Computed values

| crystal | space group | case | method | result |
|---|---|---|---|---|
| LaNiBi | F-43m | (110) surface plane, 7.0 Å thick layer | HSE06 | ionization potential 3.6 eV |
| Mg3BN3 | P63/mmc | Pd substituting for Mg (3-fold site), 1 in 24 | r2SCAN+rVV10 | calculated largest eigenvalue gap in the neighborhood of the Fermi level 0.295 eV; calculated HOMO-LUMO gap 0.295 eV |